Simulation summary

Formula; Symmetry; Case; Theory; Remark; Result
Mo2CoB2; Immm; -; r2SCAN meta-GGA; -; "orientation-averaged linear CTE (100 K) 2.2 ppm/K; orientation-averaged linear CTE (200 K) 4.6 ppm/K; orientation-averaged linear CTE (300 K) 5.8 ppm/K; orientation-averaged linear CTE (400 K) 6.4 ppm/K; orientation-averaged linear CTE (500 K) 6.8 ppm/K; orientation-averaged linear CTE (700 K) 7.2 ppm/K"
Mg2ZnN2; C2/m, monoclinic; -; r2SCAN meta-GGA; -; "pressure derivative of the highest mode frequency 5.9 cm-1/GPa; −∂ln ν/∂ln V for the topmost phonon mode 0.80; lowest mode Grüneisen constant from 50 cm-1 upwards -0.1; volumetric elastic modulus 93 GPa"
CaAg6F8; R-3; electrons; r²SCAN+SOC; The undoped crystal's own electrons and holes change the coefficient by 10 μV/K or more up to 10¹⁸ per cm³ at 900 K, and the second set's often at heavier doping and lower temperature too. Those values hang on the gap, and on giving electrons and holes the same relaxation time. r2SCAN usually makes a gap too narrow. HSE06 gives these bands a gap of 2.36 eV; "thermopower at 300 K for a doping level of 1e+18 cm⁻³ -414 uV/K; thermopower at 300 K for a doping level of 1e+19 cm⁻³ -222 uV/K; thermopower at 300 K for a doping level of 1e+20 cm⁻³ -74 uV/K"
LiCrMo2O8; P-1; -; r²SCAN+U; -; "Li RMS displacement per axis at 0 K 0.096 Å; Cr RMS displacement per axis at 0 K 0.037 Å; Mo RMS displacement per axis at 0 K 0.036 Å; O RMS displacement per axis at 0 K 0.063 Å"